| formula | space group | case | functional | remark | result |
|---|---|---|---|---|---|
| otherwise clean adatom-terminated Ge(111)(2×2) | - | reaction CH3* + H* → CH4(g) (recombinative desorption) at an adatom and the nearest rest atom (Ge-CH3 and Sn-H), periodic surface cell, 1.66 nm² | transition-state theory on HSE06-D3(BJ)//r²SCAN+rVV10 | r2SCAN+rVV10 missed its lab check on barriers | base-10 logarithm of the barrier-crossing rate constant in s⁻¹ at 300 °C -6.6; base-10 logarithm of the barrier-crossing rate constant in s⁻¹ at 400 °C -3.6; base-10 logarithm of the barrier-crossing rate constant in s⁻¹ at 500 °C -1.5 |
| fluorinated monoclinic HfO<sub>2</sub>(001) with 7.6 × 10¹⁴ bridging F atoms/cm² | - | surface Hf atom (bonded to 4 O and 2 F, and to O of the adsorbate; 1.0 Å below the adsorbate-free surface's top heavy atom) beside intact adsorbed EtOH, surface coverage 0.95 nm⁻² | PBEsol ΔSCF on r²SCAN+rVV10 geometries | its lab check passed, but had no case like this; one of several forms of this termination; the surface is metastable, as it has a lower form; less sure for a transition metal in a compound | Hf 4f7/2 BE shift from the substrate signal 0.12 eV |
| cubic ruthenium monosilicide | Pm-3m, #221 | vacancy-assisted rhenium migration, Si-site species + V_Si pair, chemical-potential range cut off by elemental precipitation or spontaneous vacancies, stability against other compounds not imposed | RPBE on r²SCAN geometries | the same calculation in r2SCAN missed its lab check; may not be converged with the cell's size; diffusion in real samples may be far faster | E<sub>a</sub> for diffusion, equilibrium c<sub>v</sub>, Ru-rich 1.64 eV; E<sub>a</sub> for diffusion, equilibrium c<sub>v</sub>, Si-rich 2.11 eV |
| rutile tin(IV) oxide | P4<sub>2</sub>/mnm, #136 | Zn<sub>Sn</sub>, charge +2, spin 2, about C2v symmetry, nucleus: Zn with 4 O at 1.93 to 2.08 Å, part of the defect, 2.33 Å from the atom with the most spin | HSE06 | a lower, rearranged state exists; the isotropic part lacks core polarization | isotropic part of the zinc-67 hyperfine coupling -9.08 MHz; axial hyperfine parameter b(⁶⁷Zn) (where A∥ = a + 2b) 0.75 MHz |